Calculated properties

Sr2Ir2CuSi3 in Amm2, orthorhombic
functional: DFT (LDA)
density of electronic states g(E) within roughly 0.2 eV on either side of the Fermi level: 0.469 states/eV per atom

BaSrCdAs2 in Cmc21, orthorhombic
functional: DFT-PBEsol
E_f: -0.99 eV per atom

SrCa2Al, (110) surface slab, ca. 8 Å thick, in the ordered crystal's own setting
functional: AM05
theoretical band gap E_g: 0.00 eV

Cs2Fe2IBr5 in Cm
functional: DFT-PBEsol
magnetic moment: 0.80 μB/atom

Zr4NiZn3 in P4/mmm, tetragonal
functional: hybrid DFT (HSE06)
density of electronic states g(E) within roughly 0.4 eV on either side of the Fermi level: 0.619 states/eV per atom

MgSc2MnO6 in R-3, Cu substituting for Mg, 1 in 4
functional: DFT (r2SCAN)
remark: doubtful
a: 5.265 Å
lattice parameter c: 13.16 Å
mean dopant–neighbour distance over the 6 closest atoms: 2.063 Å
ΔV/V (per-atom volumes): 0.029 %

(100) HCdOF surface in Pmn21, orthorhombic, 12.1 Å thin film
functional: DFT (r2SCAN)
E_vac − E_CBM: 3.89 eV

Pt2S2SeTe in P2/m, monoclinic
functional: hybrid DFT (HSE06)
density of electronic states g(E) within roughly 0.4 eV on either side of the Fermi level: 0.088 states/eV per atom

RbK2P in Fm-3m, As substituting for P, 1 in 8
functional: DFT-PBEsol
substitutional energy: -0.39 eV

Fe6Co5Ni, (10-10) surface slab, parent-cubic {211} orientation, with a thickness of about 10 Å
functional: DFT-PBEsol
WF: 4.40 eV

Cu2CdGeS2Se2 in Fmm2
functional: DFT-PBEsol
theoretical band gap E_g: 0.15 eV

ZrTiSe2Te2 in Pm, monoclinic, 2D sheet, 1-layer
functional: DFT (r2SCAN)
remark: doubtful: it includes the strain energy of another functional's geometry
E_f: -1.15 eV per atom

Ba2IrAgN in P4/mmm, C substituting for N, 1 in 6
functional: DFT (LDA)
density of electronic states g(E) within roughly 0.4 eV on either side of the Fermi level: 0.406 states/eV per atom

GeO2 in C2/m, (100) surface, 13.7 Å film
functional: hybrid DFT (HSE06)
ionization potential: 9.76 eV

(100) RuAsSe surface in P21/c, monoclinic, 11.2 Å thin film
functional: revTPSS
remark: doubtful: it includes the strain energy of another functional's geometry
surface energy γ: 1.14 J/m^2

Ca2AgAu3Ge2S8 in P2, monoclinic
functional: SCAN+rVV10
remark: doubtful: it includes the strain energy of another functional's geometry
E_f: -0.80 eV per atom